Calculated properties

| compound | symmetry | system | method | remark | result |
|---|---|---|---|---|---|
| Zr$_{5}$Cu$_{3}$ intermetallic | No. 123 | neutral H$_{\mathrm{i}}$ center, 32-atom supercell | HISS | doubtful: the cells may differ in a second way, such as a distortion that only some of them made, so their differences needn't come from the stated change | density of states N(E) averaged over approximately E$_{F}$ ± 0.4 eV 0.593 states/eV per atom |
| GdTe$_{2}$ (gadolinium telluride) | No. 129 | - | PBEsol+SOC | doubtful | density of states N(E) averaged over approximately E$_{F}$ ± 0.2 eV 0.740 states/eV per atom |